crystal, space group, method, remark, result
Br2HPm, R3m, r2SCAN+rVV10, 4f levels left out, energy above hull 0.0 meV/atom; density 5.38 g/cm³
In3PuS6, P21/m, r²SCAN, -, energy above hull 34 meV/atom; cohesive energy 3.90 eV/atom; density 5.86 g/cm³; formation energy with spin-orbit coupling -1.075 eV/atom